Computed values

Cu$_2$YSi$_2$, (100)-oriented film, thickness t ≈ 8 Å
functional: GGA-PBEsol
lattice constant a: 3.928 Å
lattice constant b: 9.886 Å
mean distance to the nearest neighbour: 2.449 Å
height between the outermost atoms: 6.180 Å

NiTa$_3$S$_6$ in P6$_3$22, hexagonal, neutral V$_{Ta}$ (site 1 of 2), 40 atoms per supercell
functional: v2-sregTM
density of states within about 0.4 eV of the Fermi level: 0.373 states/eV per atom
spin polarisation near the Fermi level: 4.50 %
net spin moment of the cell: 6.17 μB
largest spin moment on one atom: 1.063 μB

Mn$_2$NiCoCa$_6$O$_{12}$ in R32, rhombohedral
functional: PET-OMat-S+D3(BJ) (machine-learned potential)
remark: not the ground state
elastic Debye temperature: 607.3 K

AlGa$_2$Ta (100) in I4/mmm, tetragonal, d$_{slab}$ = 11.4 Å
functional: PET-OMAD-S (machine-learned potential)
surface energy: 1.65 J/m2